Calculations on C15 Fe2Y [Fd-3m, no. 227] ((111) plane strained biaxially by -4.5%) with GGA-PBE yield a N(E) within ~0.2 eV of E_F of 0.937 states/eV per atom, a spin polarisation near the Fermi level of -1.49 %, a largest single-site spin moment (m_max) of 1.794 μB and a mean in-plane stress σ_∥ (positive = tensile) of -10.04 GPa. When unstrained Fe2Y (cubic, Fd-3m) is measured, the ordered moment is 1.77 μB (for Fe, from net magnetization and neutron Y moment).
With DFT-LDA, we obtain for Ga2In3 [C2/m, no. 12] a N(E) within ~0.2 eV of E_F of 0.410 states/eV per atom.
Calculations on TiNbAlC [P-6m2] (+1% biaxial strain in the (0001) plane) with optB88-vdW yield a N(E) within ~0.2 eV of E_F of 0.364 states/eV per atom, an energy relative to the unstrained structure of 2.840 meV/atom and a mean in-plane stress σ_∥ (positive = tensile) of 3.130 GPa.
With GGA-PBEsol, we obtain for NbWMo3 [Fmm2] (-1% biaxial strain in the (001) plane) a N(E) within ~0.2 eV of E_F of 0.500 states/eV per atom and a mean in-plane stress σ_∥ (positive = tensile) of -4.599 GPa.